Computed values

crystal & symmetry & system & method & remark & result \\
\hline
Cu(111) (clean surface) & - & surface Cu atom (bonded to 9 Cu, and to Cl and W of the adsorbate; 0.1 Å above the adsorbate-free surface's top heavy atom; one of 3 alike) beside the adsorbed product of the step WCl5 → WCl4* + Cl*, coverage 1.14 per nm² & r²SCAN on r²SCAN+rVV10 geometries & may be in another magnetic state; the product may have lower forms & Bader charge of Cu (ground state) 0.13 e; Bader charge of Cu (with the core hole, counting its charge) 0.64 e; range of the initial-state Cu 2p3/2 shifts over the like atoms (highest less lowest) 0.22 eV \\
NiSi₂ & Fm3̄m, no. 225 & vacancy-assisted copper migration, on Ni's site, paired with a vacancy of Ni & r2SCAN & - & Bader charge of Cu (in the lowest state) -0.58 e; magnetic moment of Cu (in the lowest state) 0 μB; relaxation volume (in the lowest state) -0.9 Å³; shortest Cu-Si distance (in the lowest state) 2.37 Å \\
Ni₃Si & Pm3̄m, no. 221 & vacancy-assisted copper migration, on Ni's site, paired with a vacancy of Ni & r2SCAN & - & Bader charge of Cu (in the lowest state) -0.02 e; magnetic moment of Cu (in the lowest state) 0 μB; relaxation volume (in the lowest state) -2.1 Å³; shortest Cu-Ni distance (in the lowest state) 2.41 Å; shortest Cu-Si distance (in the lowest state) 2.46 Å \\
NbAl3 & I4/mmm & Cu migration by the vacancy mechanism, on Al's site, paired with a vacancy of Al & r2SCAN & - & Bader charge of Cu (in the lowest state) -1.00 e; magnetic moment of Cu (in the lowest state) 0 μB; relaxation volume (in the lowest state) -4.5 Å³; shortest Cu-Al distance (in the lowest state) 2.63 Å; shortest Cu-Nb distance (in the lowest state) 2.91 Å \\
Cu2O & Pn-3m & Mg on Cu's site next to Na on Cu's site, charge +1, atom: Cu with 2 O at 1.98 to 1.99 Å, 1 Cu at 2.37 Å and 1 Na at 2.57 Å, 2.6 Å from the defect & r2SCAN & - & Bader charge of Cu (ground state) 0.46 e; change in the Bader charge of Cu (from the perfect crystal) -0.09 e \\